We ran HSE06+SOC on Se substituting for I (site 3 of 3) in LuSbI6 (C2) (1 in 24) and found that its computed max. energy gap near EF is 2.087 eV, its net μ_spin per cell is 0.947 μB, its max. atomic spin moment ms is 0.452 μB and its maximum absolute m_orb over all atomic sites is 0.057 μB.